DFT results

LaFe$_2$AsN (Cmcm)
functional: r2SCAN
formation enthalpy: -0.56 eV per atom